With r2SCAN, we obtain for Co2Er2Tl (space group No. 65) a crystal density of 10.68 g/cm³, an energy relative to the most stable decomposition products of -26 meV atom⁻¹ and a density of states at the Fermi level of 0.54 per eV per atom.